Simulation summary

| Compound | Space group | System | Functional | Remark | Result |
|---|---|---|---|---|---|
| Pb7S4Se3 | R-3m | R-3m order with 29% unlike pairs | DFT-r2SCAN | doubtful: it includes the strain energy of another functional's geometry | E$_{f}$ -0.67 eV per atom |
| Hf$_{4}$ZrN$_{5}$ | No. 166 | - | DFT-PBEsol | - | average volume per atom 11.4 Å³/atom |